Computed values

With r2SCAN+U, we obtain for Rb6V11O28 [P1] a crystallographic density D_x of 3.61 g/cm³ and an energy relative to competing phases of 38 meV/atom.

Calculations on CsSn2 [P63/mmc] with r2SCAN yield a crystallographic density D_x of 4.87 g/cm³, an energy relative to competing phases of 51 meV/atom, a cohesive energy of the solid of 2.66 eV atom⁻¹ and a DOS at the Fermi level of 0.44 per eV per atom.

In experiments on ErH2 (Fm-3m), the density is 8.36 g/cm³ (fluorite). With PBE, we obtain for beta-ErH2 [Fm-3m] a crystallographic density D_x of 8.36 g/cm³, an energy relative to competing phases of -24 meV/atom and a DOS at the Fermi level of 0.21 per eV per atom.

In experiments on ZnMoO4 (P-1), the density is 4.34 g/cm³. With r2SCAN, we obtain for ZnMoO4 [I-4] a crystallographic density D_x of 2.50 g/cm³, an energy relative to competing phases of 43 meV/atom and a cohesive energy of the solid of 5.02 eV atom⁻¹.

Measurements on TcCl4 (Pbca) find a density of 3.3 g/cm³. With r2SCAN+rVV10, we obtain for TcCl4 [P2/c] a crystallographic density D_x of 3.30 g/cm³, an energy relative to competing phases of 15 meV/atom and a cohesive energy of the solid of 3.40 eV atom⁻¹.

With r2SCAN, we obtain for NaRh6Si3B [P-6m2] a crystallographic density D_x of 8.19 g/cm³, a cohesive energy of the solid of 5.47 eV atom⁻¹ and a DOS at the Fermi level of 0.44 per eV per atom.

With r2SCAN, we obtain for LiNbO3-type PbZnO3 [R3c] a crystallographic density D_x of 8.72 g/cm³, an energy relative to competing phases of 11 meV/atom and a cohesive energy of the solid of 3.78 eV atom⁻¹.

Calculations on Rb2Ag2GeSe4 [Ibam] with r2SCAN+rVV10 yield a crystallographic density D_x of 5.19 g/cm³ and a cohesive energy of the solid of 3.28 eV atom⁻¹.

With r2SCAN+rVV10, we obtain for Li2GeF6 [P-31m] a crystallographic density D_x of 3.37 g/cm³, an energy relative to competing phases of 77 meV/atom and a cohesive energy of the solid of 4.33 eV atom⁻¹.

With r2SCAN, we obtain for SrGeN2 [I-42d] a crystallographic density D_x of 5.46 g/cm³, an energy relative to competing phases of 23 meV/atom and a cohesive energy of the solid of 4.52 eV atom⁻¹.

Calculations on Dy2Tl [P63/mmc] with PBE yield a crystallographic density D_x of 10.31 g/cm³, an energy relative to competing phases of 19 meV/atom and a DOS at the Fermi level of 1.20 per eV per atom.

With r2SCAN+rVV10, we obtain for 3R-Lu2CCl2 a crystallographic density D_x of 7.18 g/cm³, an energy relative to competing phases of -51 meV/atom and a cohesive energy of the solid of 5.78 eV atom⁻¹.

Calculations on CsCd4S4Br [P3m1] with r2SCAN yield a crystallographic density D_x of 4.63 g/cm³, an energy relative to competing phases of 77 meV/atom and a cohesive energy of the solid of 2.78 eV atom⁻¹.

Calculations on SrMnSiTe4 [I-4] with PBEsol yield a crystallographic density D_x of 5.09 g/cm³.

With r2SCAN, we obtain for CaCdZn [P63/mmc] a crystallographic density D_x of 5.10 g/cm³, a cohesive energy of the solid of 1.85 eV atom⁻¹ and a DOS at the Fermi level of 0.56 per eV per atom.

With r2SCAN+U, we obtain for Sr2NiTaO6 [R-3] a crystallographic density D_x of 7.01 g/cm³ and an energy relative to competing phases of 26 meV/atom.

Calculations on As4S7 [Cm] with r2SCAN+D4 yield a crystallographic density D_x of 2.76 g/cm³ and an energy relative to competing phases of 190 meV/atom.

With r2SCAN+rVV10, we obtain for Ca5Ru [I4/m] a crystallographic density D_x of 2.34 g/cm³, an energy relative to competing phases of 103 meV/atom, a cohesive energy of the solid of 2.86 eV atom⁻¹ and a DOS at the Fermi level of 0.77 per eV per atom.

With r2SCAN, we obtain for DyMoO4Cl [C2/m] a crystallographic density D_x of 4.93 g/cm³ and an energy relative to competing phases of -30 meV/atom.

Calculations on Ca2Mo3O8 [P63mc] with r2SCAN yield a crystallographic density D_x of 5.04 g/cm³, an energy relative to competing phases of 35 meV/atom and a cohesive energy of the solid of 5.88 eV atom⁻¹.

With r2SCAN, we obtain for ThZrFe4 [F-43m] a crystallographic density D_x of 9.35 g/cm³, an energy relative to competing phases of 145 meV/atom, a cohesive energy of the solid of 5.01 eV atom⁻¹ and a DOS at the Fermi level of 1.14 per eV per atom.

With r2SCAN+U, we obtain for Fe9O10 [P-1] a crystallographic density D_x of 5.58 g/cm³ and an energy relative to competing phases of 50 meV/atom.

Calculations on RaPdF4 [Cmc21] with r2SCAN yield a crystallographic density D_x of 6.67 g/cm³, an energy relative to competing phases of -11 meV/atom and a cohesive energy of the solid of 4.28 eV atom⁻¹.

With r2SCAN+rVV10, we obtain for TlRe3Se5 [P-1] a crystallographic density D_x of 9.23 g/cm³, an energy relative to competing phases of 38 meV/atom and a cohesive energy of the solid of 4.84 eV atom⁻¹.

Calculations on Sm2SnS5 [Pbam] (spin polarisation off) with r2SCAN yield a crystallographic density D_x of 5.56 g/cm³.

Calculations on PaB12 [Fm-3m] with PBE yield a crystallographic density D_x of 5.68 g/cm³, an energy relative to competing phases of -60 meV/atom, a cohesive energy of the solid of 6.61 eV atom⁻¹ and a DOS at the Fermi level of 0.30 per eV per atom.

Calculations on Nb2BP [P63/mmc] with r2SCAN yield a crystallographic density D_x of 6.67 g/cm³, an energy relative to competing phases of 41 meV/atom, a cohesive energy of the solid of 6.55 eV atom⁻¹ and a DOS at the Fermi level of 0.27 per eV per atom.

Calculations on (C6H2O2Cl2)(Br2) [P-1] with r2SCAN yield a crystallographic density D_x of 2.15 g/cm³, an energy relative to competing phases of 288 meV/atom and a cohesive energy of the solid of 4.55 eV atom⁻¹.

With r2SCAN+rVV10, we obtain for AgAuSe [Pnma] a crystallographic density D_x of 9.75 g/cm³, an energy relative to competing phases of 36 meV/atom and a cohesive energy of the solid of 3.30 eV atom⁻¹.

Calculations on ZrBeB [P63/mmc] with r2SCAN yield a crystallographic density D_x of 5.24 g/cm³, an energy relative to competing phases of 7 meV/atom, a cohesive energy of the solid of 5.86 eV atom⁻¹ and a DOS at the Fermi level of 0.36 per eV per atom.

Calculations on Tl4TiS4 [Cc] with PBE yield a crystallographic density D_x of 5.77 g/cm³, an energy relative to competing phases of -59 meV/atom and a cohesive energy of the solid of 3.57 eV atom⁻¹.

With r2SCAN, we obtain for YMnIr [Imma] a crystallographic density D_x of 10.36 g/cm³, an energy relative to competing phases of -14 meV/atom, a cohesive energy of the solid of 5.50 eV atom⁻¹ and a DOS at the Fermi level of 0.63 per eV per atom.